PBE gives K2NiF4-type Cs2AgF4 (space group I4/mmm) a mean density of states in a window of roughly ±0.2 eV centred on E_F of 0.476 states/eV per atom.
PW91 predicts that a (001) film of Mo2Fe (about 13 Å thick ({110} on the underlying cubic axes)) has a mean density of states in a window of roughly ±0.2 eV centred on E_F of 0.918 states/eV per atom, an electron spin polarization in an energy window around E_F of 5.23 % and a maximum site-projected spin moment of 2.191 μ_B.
PBEsol gives the (311) surface of fluorite-type LaH2 (space group Fm-3m) (10.1 Å film) a mean density of states in a window of roughly ±0.2 eV centred on E_F of 0.381 states/eV per atom.
PBE gives rhombohedral GST124(10-11) surface (film 11.2 angstroms in thickness) (remark: doubtful) a mean density of states in a window of roughly ±0.2 eV centred on E_F of 0.394 states/eV per atom.